DFT results

As2 Mg2 Sr3 Te2 (R-3m, #166) by r²SCAN+rVV10 → volume 30.0 Å³/atom
Ge11 O48 Sn12 Te1 (P-1, #2) by B3LYP → volume 11.1 Å³/atom
Hg1 Mn1 O6 Te1 (P-31c, #163) by DFT-r2SCAN → volume 12.3 Å³/atom
Ti16Ru15Sb (R3m) by DFT-r2SCAN → volume 14.7 Å³/atom